First-principles data

Within r2SCAN, a Hg atom occupying a Si lattice site in beta-Si3N4 in No. 176 (net magnetization 1 μB (q = -3), 0 μB (q = -4)) (remark: it has rearranged away from the named sites; one charge is never the lowest (negative U); an unsure charge correction; such values missed their lab check) is found to have a Franck–Condon energy E_FC in final charge state -3, from the ground-state geometry of initial charge state -4 of 0.91 eV, a Huang-Rhys parameter for charge state -3, from the relaxed geometry of charge state -4 of 37, an effective phonon energy ħΩ in charge state -3, along the -3/-4 configuration coordinate of 20 meV, a Franck–Condon energy E_FC in final charge state -4, from the ground-state geometry of initial charge state -3 of 0.94 eV, a Huang-Rhys parameter for charge state -4, from the relaxed geometry of charge state -3 of 38 and an effective phonon energy ħΩ in charge state -4, along the -3/-4 configuration coordinate of 20 meV.

Within HISS, a pair made of a Zr atom occupying a Hf lattice site and a H interstitial defect in baddeleyite-type HfO2 (spin-polarized, total moment 1 μB at charge state 0 and 0 μB at charge state -1, not the lowest-energy structure but a metastable one at charge state 0) (remark: one charge is never the lowest (negative U); such values missed their lab check) is found to have a Franck–Condon energy E_FC in final charge state 0, from the ground-state geometry of initial charge state -1 of 1.84 eV and a Franck–Condon energy E_FC in final charge state -1, from the ground-state geometry of initial charge state 0 of 2.17 eV.

Mo on Si's site in 4H-SiC in P63mc (on the quasi-cubic site of Si, net spin 2 μB at charge 0 and 3 μB at charge -1) was studied in r2SCAN (remark: the spin is unsure; one charge would lose its carrier to a band; such values missed their lab check), where its Franck–Condon energy E_FC in final charge state 0, from the ground-state geometry of initial charge state -1 equals 0.27 eV, its Huang-Rhys parameter for charge state 0, from the relaxed geometry of charge state -1 equals 3.8, its effective phonon energy ħΩ in charge state 0, along the 0/-1 configuration coordinate equals 59 meV, its Franck–Condon energy E_FC in final charge state -1, from the ground-state geometry of initial charge state 0 equals 0.20 eV, its Huang-Rhys parameter for charge state -1, from the relaxed geometry of charge state 0 equals 2.9 and its effective phonon energy ħΩ in charge state -1, along the 0/-1 configuration coordinate equals 50 meV.

Within DD-r2SCAN, interstitial Ga in InGaZnO4 in P2/m (with its cations ordered, net spin 0 μB at charge +3 and 1 μB at charge +2, in a metastable form at charge +3) (remark: the same atoms are lower as another defect; one charge is never the lowest (negative U); from an extrapolated curve; such values missed their lab check) is found to have a Franck–Condon energy E_FC in final charge state +2, from the ground-state geometry of initial charge state +3 of 1.00 eV and a Huang-Rhys parameter for charge state +2, from the relaxed geometry of charge state +3 of 25.

Within HSE06, a pair made of substitutional Sb and a N interstitial defect in diamond cubic Si in No. 227 (net magnetization 1 μB (q = +1), 0 μB (q = 0)) (remark: such values missed their lab check) is found to have a Franck–Condon energy E_FC in final charge state +1, from the ground-state geometry of initial charge state 0 of 0.40 eV, a Huang-Rhys parameter for charge state +1, from the relaxed geometry of charge state 0 of 32, an effective phonon energy ħΩ in charge state +1, along the +1/0 configuration coordinate of 12 meV, a Franck–Condon energy E_FC in final charge state 0, from the ground-state geometry of initial charge state +1 of 0.48 eV, a Huang-Rhys parameter for charge state 0, from the relaxed geometry of charge state +1 of 21 and an effective phonon energy ħΩ in charge state 0, along the +1/0 configuration coordinate of 23 meV.

Within DD-r2SCAN, a W interstitial defect in hexagonal GaN (spin-polarized, total moment 0 μB at charge state +6 and 1 μB at charge state +5, not the lowest-energy structure but a metastable one at charge state +5) (remark: the same atoms are lower as another defect; an unsure charge correction; such values missed their lab check) is found to have a Franck–Condon energy E_FC in final charge state +6, from the ground-state geometry of initial charge state +5 of 0.83 eV, a Huang-Rhys parameter for charge state +6, from the relaxed geometry of charge state +5 of 24, an effective phonon energy ħΩ in charge state +6, along the +6/+5 configuration coordinate of 30 meV, a Franck–Condon energy E_FC in final charge state +5, from the ground-state geometry of initial charge state +6 of 0.72 eV, a Huang-Rhys parameter for charge state +5, from the relaxed geometry of charge state +6 of 22 and an effective phonon energy ħΩ in charge state +5, along the +6/+5 configuration coordinate of 28 meV.

Within HISS, a vanadium atom occupying a Si lattice site in alpha-quartz SiO2 in No. 154 (net magnetization 0 μB (q = +1), 1 μB (q = 0)) (remark: such values missed their lab check) is found to have a Franck–Condon energy E_FC in final charge state +1, from the ground-state geometry of initial charge state 0 of 1.32 eV, a Huang-Rhys parameter for charge state +1, from the relaxed geometry of charge state 0 of 23, an effective phonon energy ħΩ in charge state +1, along the +1/0 configuration coordinate of 49 meV, a Franck–Condon energy E_FC in final charge state 0, from the ground-state geometry of initial charge state +1 of 1.36 eV, a Huang-Rhys parameter for charge state 0, from the relaxed geometry of charge state +1 of 23 and an effective phonon energy ħΩ in charge state 0, along the +1/0 configuration coordinate of 50 meV.